Simulation summary

compound & space group & method & conduction-band effective mass [m_0] & expt. \\
\hline
α-quartz-type GaAsO$_{4}$ & - & DFT-PBEsol & 0.42 & - \\
open-framework Si (Si24) & - & GFN1-xTB (tight binding) & 0.41 & Si (phase not stated): electron mass 0.19 m_e (smallest effective mass) \\
ε-In$_{2}$S$_{3}$ & - & DFT-PBEsol & 0.08 & - \\
Ba$_{2}$ZrSnO$_{6}$ & Fm-3m & rev-vdW-DF2 & 0.46 & - \\